Calculated properties

With LAK on r²SCAN geometries, we obtain for an O atom (bonded to 2 In and 1 Zn; 2.13 Å from the defect) at an O vacancy (charge +2; the missing O was bonded to 1 In and 3 Zn; nearest metals Zn at 1.9 Å, Zn at 2.1 Å, In at 2.6 Å, Zn at 2.9 Å and Ga at 3.3 Å) in amorphous InGaZnO$_{4}$ quenched at 270 K/ps (remark: such values missed their lab check; a learned potential made the glass; includes a lasting rearrangement of the glass) a NQCC C_Q for ¹⁷O of 5.33 MHz.

Calculations on an O atom (bonded to 3 In and 1 Zn at 2.10 to 2.17 Å) in a-In–Ga–Zn–O with cation ratio In:Ga:Zn = 4:2:3 (defect-free, quenched sample 3) with LAK on r²SCAN geometries (remark: such values missed their lab check; a learned potential made the glass) yield a NQCC C_Q for ¹⁷O of 2.54 MHz.